clean Cu(111) versus β-Si$_3$N$_4$(0001) with surface densities of 6.0 nm⁻² OH and 6.0 nm⁻² NH, initial uptake of methoxo(methyl)bis(methylcyclopentadienyl)hafnium with no inhibitor, precursor partial pressure 10 Pa by transition-state theory on r2SCAN+rVV10 (no better than guessing on published processes) (remark: this method missed its lab check on sticking probabilities; first steps on ideal surfaces, not a film's selectivity; the limits are for a further step that takes 1 s or no time; the slab has a lower form; this approach missed its lab check on selectivity; uptake on Cu(111) may be too high; uptake on hydroxylated Si3N4 may be too low) -> lower limit of log10 of the uptake rate on Cu(111) over that on hydroxylated Si3N4 (150 °C) -2.0, lower limit of log10 of the uptake rate on Cu(111) over that on hydroxylated Si3N4 (250 °C) -2.3, lower limit of log10 of the uptake rate on Cu(111) over that on hydroxylated Si3N4 (350 °C) -2.2, upper limit of log10 of the uptake rate on Cu(111) over that on hydroxylated Si3N4 (150 °C) 3.1, upper limit of log10 of the uptake rate on Cu(111) over that on hydroxylated Si3N4 (250 °C) 2.8, upper limit of log10 of the uptake rate on Cu(111) over that on hydroxylated Si3N4 (350 °C) 2.1